Simulation summary

Li + Mo system (two neutral atoms in free space), lowest electronic state found, relative to the separated-atom limit by scalar-relativistic LDA (remark: not checked against measurements) -> pair interaction energy at an interatomic distance of 0.35 Å 787.4 eV, pair interaction energy at an interatomic distance of 0.4 Å 560.8 eV, pair interaction energy at an interatomic distance of 0.45 Å 405.8 eV, pair interaction energy at an interatomic distance of 0.5 Å 299.0 eV, pair interaction energy at an interatomic distance of 0.6 Å 170.9 eV, pair interaction energy at an interatomic distance of 0.7 Å 103.4 eV
Br + Hf system (two neutral atoms in free space), lowest electronic state found, relative to the separated-atom limit by scalar-relativistic MP2 (remark: not checked against measurements; lacks spin-orbit coupling, which matters here) -> pair interaction energy at an interatomic distance of 1.1 Å 129.7 eV, pair interaction energy at an interatomic distance of 1.2 Å 84.55 eV, pair interaction energy at an interatomic distance of 1.3 Å 55.40 eV, pair interaction energy at an interatomic distance of 1.4 Å 35.33 eV, pair interaction energy at an interatomic distance of 1.5 Å 21.90 eV, pair interaction energy at an interatomic distance of 1.6 Å 12.84 eV
Cu + Cs system (two neutral atoms in free space), lowest electronic state found, relative to the separated-atom limit by scalar-relativistic Hartree-Fock (remark: not checked against measurements; the basis may hold a barely bound electron too tightly) -> pair interaction energy at an interatomic distance of 0.4 Å 4530.4 eV
B + Ne system (two neutral atoms in free space), lowest electronic state found, relative to the separated-atom limit by scalar-relativistic LDA (remark: not checked against measurements) -> pair interaction energy at an interatomic distance of 0.25 Å 790.4 eV, pair interaction energy at an interatomic distance of 0.3 Å 552.9 eV, pair interaction energy at an interatomic distance of 0.35 Å 405.6 eV, pair interaction energy at an interatomic distance of 0.4 Å 297.6 eV, pair interaction energy at an interatomic distance of 0.45 Å 217.7 eV, pair interaction energy at an interatomic distance of 0.5 Å 159.2 eV
B + Ni system (two neutral atoms in free space), lowest electronic state found, relative to the separated-atom limit by scalar-relativistic CCSD(T) (remark: not checked against measurements) -> pair interaction energy at an interatomic distance of 0.1 Å 9938.9 eV, pair interaction energy at an interatomic distance of 0.125 Å 6923.8 eV, pair interaction energy at an interatomic distance of 0.15 Å 5039.4 eV, pair interaction energy at an interatomic distance of 0.2 Å 2876.1 eV, pair interaction energy at an interatomic distance of 0.25 Å 1762.4 eV, pair interaction energy at an interatomic distance of 0.3 Å 1148.2 eV
an isolated pair of neutral He and Ba atoms, lowest electronic state found, relative to the separate atoms by scalar-relativistic PBE0 (remark: not checked against measurements) -> pair interaction energy at an interatomic distance of 2.4 Å 0.459 eV, pair interaction energy at an interatomic distance of 2.6 Å 0.329 eV, pair interaction energy at an interatomic distance of 2.8 Å 0.248 eV, pair interaction energy at an interatomic distance of 3 Å 0.187 eV, pair interaction energy at an interatomic distance of 3.25 Å 0.129 eV, pair interaction energy at an interatomic distance of 3.5 Å 0.085 eV
Rb + In system (two neutral atoms in free space), lowest electronic state found, relative to the separated-atom limit by scalar-relativistic PBE0 (remark: not checked against measurements) -> pair interaction energy at an interatomic distance of 2.2 Å 3.098 eV, pair interaction energy at an interatomic distance of 2.4 Å 1.483 eV, pair interaction energy at an interatomic distance of 2.6 Å 0.608 eV, pair interaction energy at an interatomic distance of 2.8 Å 0.158 eV, pair interaction energy at an interatomic distance of 3 Å -0.218 eV
V + Ag system (two neutral atoms in free space), lowest electronic state found, relative to the separated-atom limit by scalar-relativistic LDA (remark: not checked against measurements) -> pair interaction energy at an interatomic distance of 0.6 Å 998.2 eV, pair interaction energy at an interatomic distance of 0.7 Å 554.5 eV, pair interaction energy at an interatomic distance of 0.8 Å 322.0 eV, pair interaction energy at an interatomic distance of 0.9 Å 195.4 eV, pair interaction energy at an interatomic distance of 1 Å 122.0 eV, pair interaction energy at an interatomic distance of 1.1 Å 77.17 eV
an isolated pair of neutral Mo and W atoms, lowest electronic state found, relative to the separate atoms by scalar-relativistic Hartree-Fock (remark: not checked against measurements; lacks spin-orbit coupling, which matters here) -> pair interaction energy at an interatomic distance of 1.1 Å 133.8 eV, pair interaction energy at an interatomic distance of 1.2 Å 81.26 eV, pair interaction energy at an interatomic distance of 1.3 Å 49.33 eV, pair interaction energy at an interatomic distance of 1.4 Å 30.01 eV, pair interaction energy at an interatomic distance of 1.5 Å 18.55 eV, pair interaction energy at an interatomic distance of 1.6 Å 11.70 eV
Cs + La system (two neutral atoms in free space), lowest electronic state found, relative to the separated-atom limit by scalar-relativistic Hartree-Fock (remark: not checked against measurements) -> pair interaction energy at an interatomic distance of 0.8 Å 826.5 eV, pair interaction energy at an interatomic distance of 0.9 Å 538.1 eV, pair interaction energy at an interatomic distance of 1 Å 363.5 eV, pair interaction energy at an interatomic distance of 1.1 Å 255.7 eV, pair interaction energy at an interatomic distance of 1.2 Å 184.7 eV, pair interaction energy at an interatomic distance of 1.3 Å 135.3 eV
Zr + Pd system (two neutral atoms in free space), lowest electronic state found, relative to the separated-atom limit by scalar-relativistic Hartree-Fock (remark: not checked against measurements) -> pair interaction energy at an interatomic distance of 0.3 Å 10891.5 eV, pair interaction energy at an interatomic distance of 0.35 Å 7450.9 eV, pair interaction energy at an interatomic distance of 0.4 Å 5233.6 eV, pair interaction energy at an interatomic distance of 0.45 Å 3681.6 eV, pair interaction energy at an interatomic distance of 0.5 Å 2671.3 eV, pair interaction energy at an interatomic distance of 0.6 Å 1520.6 eV
H + Sr system (two neutral atoms in free space), lowest electronic state found, relative to the separated-atom limit by scalar-relativistic LDA (remark: not checked against measurements) -> pair interaction energy at an interatomic distance of 0.6 Å 65.03 eV, pair interaction energy at an interatomic distance of 0.7 Å 40.46 eV, pair interaction energy at an interatomic distance of 0.8 Å 26.15 eV, pair interaction energy at an interatomic distance of 0.9 Å 17.17 eV, pair interaction energy at an interatomic distance of 1 Å 11.29 eV, pair interaction energy at an interatomic distance of 1.1 Å 7.318 eV
an isolated pair of neutral Tc and Pb atoms, lowest electronic state found, relative to the separate atoms by scalar-relativistic PBE0 (remark: not checked against measurements) -> pair interaction energy at an interatomic distance of 0.4 Å 7975.0 eV, pair interaction energy at an interatomic distance of 0.45 Å 5569.4 eV, pair interaction energy at an interatomic distance of 0.5 Å 3999.7 eV, pair interaction energy at an interatomic distance of 0.6 Å 2214.9 eV, pair interaction energy at an interatomic distance of 0.7 Å 1287.2 eV, pair interaction energy at an interatomic distance of 0.8 Å 761.8 eV
Kr + I system (two neutral atoms in free space), lowest electronic state found, relative to the separated-atom limit by scalar-relativistic Hartree-Fock (remark: not checked against measurements) -> pair interaction energy at an interatomic distance of 0.7 Å 974.9 eV, pair interaction energy at an interatomic distance of 0.8 Å 596.5 eV, pair interaction energy at an interatomic distance of 0.9 Å 378.0 eV, pair interaction energy at an interatomic distance of 1 Å 250.8 eV, pair interaction energy at an interatomic distance of 1.1 Å 172.4 eV, pair interaction energy at an interatomic distance of 1.2 Å 120.6 eV
an isolated pair of neutral Ca and Cd atoms, lowest electronic state found, relative to the separate atoms by scalar-relativistic MP2 (remark: not checked against measurements) -> pair interaction energy at an interatomic distance of 0.7 Å 568.8 eV, pair interaction energy at an interatomic distance of 0.8 Å 340.2 eV, pair interaction energy at an interatomic distance of 0.9 Å 213.8 eV, pair interaction energy at an interatomic distance of 1 Å 140.0 eV, pair interaction energy at an interatomic distance of 1.1 Å 94.18 eV, pair interaction energy at an interatomic distance of 1.2 Å 64.43 eV
Ru + Sn system (two neutral atoms in free space), lowest electronic state found, relative to the separated-atom limit by scalar-relativistic ωB97M-V (remark: not checked against measurements) -> pair interaction energy at an interatomic distance of 0.35 Å 8562.7 eV, pair interaction energy at an interatomic distance of 0.4 Å 5884.1 eV, pair interaction energy at an interatomic distance of 0.45 Å 4229.9 eV, pair interaction energy at an interatomic distance of 0.5 Å 3140.9 eV, pair interaction energy at an interatomic distance of 0.6 Å 1797.7 eV, pair interaction energy at an interatomic distance of 0.7 Å 1029.0 eV